{"compound": "InGaSe2", "space_group": "P-3m1", "method": "PBE+D3(BJ)", "lowest optical-branch frequency at the BZ center (negative for an imaginary mode) [1/cm]": 17.83}
{"compound": "ordered MoSeS0.5Te0.5", "system": "nanosheet", "method": "HSE06", "theoretical E_gap [eV]": 1.9}
{"compound": "O8 Ru1 Ti2 Zr1", "space_group": "Immm", "method": "PBE", "density [g/cc]": 5.087, "mean NN distance [Å]": 1.986, "cell parameter a [Å]": 6.075, "length of lattice vector b [Å]": 6.665, "c-axis length [Å]": 6.709, "mean Ru–neighbor distance (6 nearest neighbors) [Å]": 2.011}
{"compound": "Co1 Fe1", "space_group": "P-6m2", "system": "(11-20) surface, 7.4-Å-thick slab", "method": "r2SCAN", "remark": "doubtful", "electronic DOS in a window of about ±0.2 eV centered on the Fermi energy [states/eV per atom]": 2.322}